Calculated properties

We ran LAK on r2SCAN geometries on an O atom (bonded to 2 Ga and 1 Zn; 3.95 Å from the defect) at interstitial H (charge -1; as H on metal; nearest metals Ga at 1.5 Å, Zn at 2.1 Å, Ga at 2.5 Å, Ga at 2.8 Å and Ga at 2.9 Å) in Ga-Zn-O in the amorphous phase (Ga:Zn at. ratio 5:1) (remark: such values missed their lab check; a learned potential made the glass; usually not the lowest form at this charge) and found that its nuclear quadrupole coupling constant C_Q of ¹⁷O is 5.37 MHz.

When an O atom (bonded to 3 Ga; to 1 In and 2 Ga without the defect; 3.47 Å from the defect) at interstitial H (charge +1; as a hydroxyl; nearest metals Ga at 2.3 Å, Ga at 2.7 Å, In at 2.7 Å, Ga at 2.8 Å and Ga at 2.9 Å) in In-Ga-O in the amorphous phase (In:Ga at. ratio 1:2) is calculated with LAK on r2SCAN geometries (remark: such values missed their lab check; a learned potential made the glass; includes a lasting rearrangement of the glass), the nuclear quadrupole coupling constant C_Q of ¹⁷O is 4.34 MHz.

We ran r2SCAN with semicore states on an O atom (bonded to 3 In and 1 Zn at 2.11 to 2.37 Å) in amorphous 3:2:1 indium-gallium-zinc oxide (quenched sample no. 4, free of defects) (remark: such values missed their lab check; a learned potential made the glass) and found that its nuclear quadrupole coupling constant C_Q of ¹⁷O is 5.32 MHz.

When an O atom (bonded to 2 In and 2 Zn; 2.91 Å from the defect) at an O vacancy holding two H (charge 0; as two H on metals; the missing O was bonded to 2 In and 1 Zn; nearest metals Zn at 1.9 Å, In at 2.2 Å, In at 2.4 Å, Zn at 3.2 Å and In at 3.4 Å) in amorphous In-Zn oxide (In:Zn = 5:1) is calculated with LAK on r2SCAN geometries (remark: such values missed their lab check; a learned potential made the glass; the structure isn't a minimum in HSE06; the sign means little, as η is near 1), the nuclear quadrupole coupling constant C_Q of ¹⁷O is 3.00 MHz.

When an O atom (bonded to 2 Ga and 1 Zn at 1.81 to 2.11 Å) in amorphous 2:3:1 indium-gallium-zinc oxide (quenched sample no. 3, free of defects) is calculated with LAK on r2SCAN geometries (remark: such values missed their lab check; a learned potential made the glass), the nuclear quadrupole coupling constant C_Q of ¹⁷O is -4.10 MHz.

We ran LAK on r2SCAN geometries on an O atom (bonded to 1 In and 3 Zn at 1.98 to 2.15 Å) in In-Zn-O in the amorphous phase (In:Zn at. ratio 1:2) (quenched sample no. 4, free of defects) (remark: such values missed their lab check; a learned potential made the glass) and found that its nuclear quadrupole coupling constant C_Q of ¹⁷O is -1.76 MHz.

We ran r2SCAN with semicore states on an O atom (bonded to 3 Ga at 1.80 to 2.04 Å) in amorphous In-Ga oxide (In:Ga = 1:5) (defect-free, quenched sample 7) (remark: such values missed their lab check; a learned potential made the glass) and found that its nuclear quadrupole coupling constant C_Q of ¹⁷O is 5.67 MHz.

We ran DFT-r2SCAN on an O atom (bonded to 2 In and 1 Ga; 2.57 Å from the defect) at interstitial H (charge -1; as a hydroxyl; nearest metals In at 2.6 Å, In at 2.7 Å, In at 2.7 Å, In at 3.0 Å and In at 3.1 Å) in amorphous In-Ga-Zn oxide (In:Ga:Zn = 4:1:1) (remark: such values missed their lab check; a learned potential made the glass; it may ionize in a larger cell; metals trap two of the electrons, and in HSE06 such forms are almost never as stable as charge +1) and found that its nuclear quadrupole coupling constant C_Q of ¹⁷O is 5.16 MHz and its quadrupolar asymmetry is 0.37.

When an O atom (bonded to 4 Zn; to 3 Zn without the defect; 2.62 Å from the defect) at an O vacancy with one H 2.2 Å away (charge -1; as H on metal; the missing O was bonded to 2 In and 1 Zn; the metals nearest to the vacant site are Zn at 1.7 Å, In at 1.7 Å, In at 1.9 Å, Zn at 3.1 Å and Zn at 3.5 Å) in amorphous In-Zn oxide (In:Zn = 1:1) is calculated with DFT-r2SCAN (remark: such values missed their lab check; a learned potential made the glass; it may ionize in a larger cell; metals trap two of the electrons, and in HSE06 such forms are almost never as stable as charge +1), the nuclear quadrupole coupling constant C_Q of ¹⁷O is 3.49 MHz and the quadrupolar asymmetry is 0.84.

We ran DFT-r2SCAN on an O atom (bonded to 2 Ga and 1 Zn; 2.78 Å from the defect) at interstitial H (charge -1; as H on metal; nearest metals Ga at 1.6 Å, Zn at 1.7 Å, Zn at 2.8 Å, Ga at 3.1 Å and Zn at 3.4 Å) in Ga-Zn-O in the amorphous phase (Ga:Zn at. ratio 1:2) (remark: such values missed their lab check; a learned potential made the glass; usually not the lowest form at this charge; includes a lasting rearrangement of the glass) and found that its nuclear quadrupole coupling constant C_Q of ¹⁷O is 5.08 MHz and its quadrupolar asymmetry is 0.33.

When an O atom (neighbours Zn at 1.95 Å (which has 3 O), Zn at 1.97 Å (4 O), Zn at 2.05 Å (4 O), Zn at 2.10 Å (4 O); 2.95 Å from the defect) at an O vacancy holding one H (charge +1; as H on metal; the missing O was bonded to 2 Ga and 1 Zn; nearest metals Ga at 1.9 Å, Ga at 2.0 Å, Zn at 2.6 Å, Zn at 3.0 Å and Zn at 3.4 Å) in amorphous Ga-Zn oxide (Ga:Zn = 1:5) is calculated with LAK on r2SCAN geometries (remark: such values missed their lab check; a learned potential made the glass), the nuclear quadrupole coupling constant C_Q of ¹⁷O is -2.84 MHz and the quadrupolar asymmetry is 0.86.

When an O atom (bonded to 2 In and 1 Zn; 3.35 Å from the defect) at an O vacancy holding one H (charge -1; as H on metal; the missing O was bonded to 2 In and 2 Zn; nearest metals Zn at 1.8 Å, Zn at 2.0 Å, In at 2.1 Å, In at 2.6 Å and Zn at 3.8 Å) in amorphous InGaZnO4 is calculated with LAK on r2SCAN geometries (remark: such values missed their lab check; a learned potential made the glass; it may ionize in a larger cell; metals trap two of the electrons, and in HSE06 such forms are almost never as stable as charge +1), the nuclear quadrupole coupling constant C_Q of ¹⁷O is 2.47 MHz.

We ran HSE06 on r2SCAN geometries on an O atom (bonded to 1 In and 2 Ga; 2.61 Å from the defect) at an O vacancy (charge +2; the missing O was bonded to 4 In; nearest metals In at 2.2 Å, In at 2.4 Å, In at 2.6 Å, In at 2.7 Å and In at 3.5 Å) in In-Ga-O in the amorphous phase (In:Ga at. ratio 2:1) (remark: such values missed their lab check; a learned potential made the glass) and found that its nuclear quadrupole coupling constant C_Q of ¹⁷O is 4.40 MHz.

We ran HSE06 on r2SCAN geometries on an O atom (bonded to 3 In; 3.30 Å from the defect) at an O vacancy holding two H (charge +2; as one H on metal and a hydroxyl; the missing O was bonded to 3 In; nearest metals In at 2.2 Å, In at 2.3 Å, In at 2.4 Å, In at 3.2 Å and In at 3.2 Å) in non-crystalline In2O3 (remark: such values missed their lab check; a learned potential made the glass) and found that its nuclear quadrupole coupling constant C_Q of ¹⁷O is 4.09 MHz.

When an O atom (bonded to 2 In and 1 Ga; to 3 In and 1 Ga without the defect; 1.82 Å from the defect) at interstitial H (charge -1; as a hydroxyl; nearest metals Ga at 2.5 Å, In at 2.7 Å, Ga at 2.7 Å, In at 2.9 Å and Ga at 3.1 Å) in amorphous 3:1:1 indium-gallium-zinc oxide is calculated with DFT-r2SCAN (remark: such values missed their lab check; a learned potential made the glass; it may ionize in a larger cell; metals trap two of the electrons, and in HSE06 such forms are almost never as stable as charge +1; includes a lasting rearrangement of the glass), the nuclear quadrupole coupling constant C_Q of ¹⁷O is -3.32 MHz and the quadrupolar asymmetry is 0.88.

We ran LAK on r2SCAN geometries on an O atom (bonded to 2 Ga and 1 Zn at 1.81 to 1.94 Å) in Ga-Zn-O in the amorphous phase (Ga:Zn at. ratio 2:1) (quenched sample no. 5, free of defects) (remark: such values missed their lab check; a learned potential made the glass) and found that its nuclear quadrupole coupling constant C_Q of ¹⁷O is 4.60 MHz.